First-principles data

* CeMoB4 in Cmmm: r2SCAN meta-GGA volume 10.9 Å³/atom
* Sr3Fe4O8Cl2 in C2/m: r2SCAN meta-GGA volume 15.6 Å³/atom